Compound; Space group; System; experimental value; Functional; Remark; Result
cassiterite (tin dioxide); -; -; band gap 3.5 eV (n-type electrode); HSE06 hybrid DFT; -; "theoretical lowest direct bandgap 2.905 eV; relative total energy (Fd-3m phase taken as zero) -244.4 meV/atom"
In4AlPAs4; Imm2; -; -; HSE06 hybrid DFT; -; theoretical lowest direct bandgap 0.880 eV
C7H6N2O8; C2; -; -; HSE06+D3(BJ); -; theoretical lowest direct bandgap 3.518 eV
alpha-cesium perrhenate; -; at 2 GPa; -; r2SCAN0; -; theoretical lowest direct bandgap 6.743 eV
LiNaRb4B2P4; Cm; on the lattice of K4NaLiB2P4; -; evGW0@r2SCAN; -; "theoretical lowest direct bandgap 3.324 eV; median of the optical transition energies 6.540 eV"
C4H4GaI3N2; P-1; +1.6% biaxial strain in the (001) plane, other dimensions held; -; rVV10; -; theoretical lowest direct bandgap 2.147 eV
ZnSnSeTe; Cc; -; -; HSE06 hybrid DFT; -; theoretical lowest direct bandgap 1.059 eV
Ba5Sb2OTe; P4/mmm; on the lattice of Ba5Sb2OSe; -; r2SCAN0; -; theoretical lowest direct bandgap 1.846 eV
HgSb2SeSCl2; Cm; -; -; WC; -; theoretical lowest direct bandgap 0.855 eV
C6Cl4S4; P2_1/c; -1.2% uniaxial strain along [001]; -; HSE06+D3(BJ); -; "theoretical lowest direct bandgap 2.032 eV; harmonic mean of the directional hole effective masses 2.674 m_e; strain energy -0.010 meV/atom; σ (uniaxial, tension positive) -0.039 GPa"
Rb2TiWN4; I-4; +2% biaxial strain in the (001) plane; -; HSE06 hybrid DFT; -; "theoretical lowest direct bandgap 2.735 eV; harmonic mean of the directional hole effective masses 0.673 m_e; strain energy 4.091 meV/atom; average in-plane stress (σxx + σyy)/2 (tensile > 0) 1.723 GPa"
NaGeBiTe3; P3m1; +2% uniaxial strain along [0001]; -; HSE06 hybrid DFT; -; "theoretical lowest direct bandgap 1.603 eV; harmonic mean of the directional hole effective masses 0.430 m_e; strain energy 1.385 meV/atom; σ (uniaxial, tension positive) 0.744 GPa"
inverse perovskite Sr3GeO; Pnma; -; -; DFT-LDA; -; theoretical lowest direct bandgap 0.287 eV
AlLaTeSe; Pm; -; -; HSE06 hybrid DFT; -; theoretical lowest direct bandgap 1.230 eV
PtSeO4; Cmcm; -; -; optB88-vdW; -; theoretical lowest direct bandgap 0.161 eV
ZrAl4GeS10; Amm2; -; -; MN12-SX; -; theoretical lowest direct bandgap 1.409 eV
InHg2AgS4; Cm; -; -; r2SCAN0; -; "theoretical lowest direct bandgap 1.486 eV; median of the optical transition energies 6.392 eV"
fcc argon; -; -; band gap 14.19 eV (fcc); vdW-DF-cx; -; theoretical lowest direct bandgap 8.711 eV
Ag6SeO6; R-3; -; -; r2SCAN meta-GGA; -; theoretical lowest direct bandgap 0.677 eV
Al3Ga2InN6; P3m1; -0.75% biaxial strain in the (0001) plane; -; PBE0@PBE; -; theoretical lowest direct bandgap 2.976 eV
BaSrSc2F10; C2; -; -; sX-LDA; -; theoretical lowest direct bandgap 9.102 eV
Ti2ZrBa3O9; Amm2; +0.5% biaxial strain in the (001) plane; -; evGW0@r2SCAN; -; theoretical lowest direct bandgap 3.980 eV
C6H8As2; P2_1/c; -; -; HSE06+D3; -; "theoretical lowest direct bandgap 1.834 eV; harmonic mean of the directional hole effective masses 0.493 m_e"
HgLi2GeS2Se2; Fmm2; on the lattice of Li2HgSiS2Se2; -; DFT (PBEsol); -; theoretical lowest direct bandgap 1.187 eV
CuLu3GeS7; P6_3; -; -; AM05; -; theoretical lowest direct bandgap 1.670 eV
ZrTi4Se10; P-3m1; +0.75% shear strain between [1-100] and [11-20]; -; HSE06+D3(BJ); doubtful; theoretical lowest direct bandgap 0.688 eV
SnAg2S2Te; Cmc2_1; -; -; r2SCAN meta-GGA; -; theoretical lowest direct bandgap 0.515 eV
tetragonal tungsten bronze Nb5Li2K3O15; P4/mbm; +3% biaxial strain in the (110) plane, other dimensions held; unstrained Nb5Li2K3O15 (P4bm): band gap 3.2 eV (298 K); r2SCAN meta-GGA; -; theoretical lowest direct bandgap 2.437 eV
SnCdAg2Te4; I-42m; -; -; M11; -; "theoretical lowest direct bandgap 4.510 eV; median of the optical transition energies 8.512 eV"
ZrHfSeO5; Pm; -0.5% uniaxial strain along [010]; -; HSE06+D3; -; "theoretical lowest direct bandgap 1.964 eV; strain energy 0.301 meV/atom; σ (uniaxial, tension positive) -1.485 GPa"
Na6AsPS8; Pm; +2% uniaxial strain along [001], other dimensions held; -; HSE06 hybrid DFT; -; theoretical lowest direct bandgap 3.407 eV
Te2SeSO8; Cm; -1.6% uniaxial strain along [100]; -; r2SCAN meta-GGA; -; theoretical lowest direct bandgap 3.509 eV